## 4H-carborundum (P6$_{3}$mc), vanadium-for-Si substitution adjacent to a C interstitial, 4H polytype, charge +2, spin 1/2, on the quasi-cubic site of Si, about Cs symmetry, nucleus: C with 3 Si at 1.86 to 1.91 Å and 1 V at 1.89 Å, 1.89 Å from the atom with the most spin, mean of 2 alike
HSE06 results
smallest-magnitude principal value of the ¹³C hyperfine tensor: 2.71 MHz
intermediate-magnitude principal value of the ¹³C hyperfine tensor: -11.0 MHz
largest-magnitude principal value of the ¹³C hyperfine tensor: -12.8 MHz
core-polarization contribution to the ¹³C isotropic hyperfine coupling constant: -1.79 MHz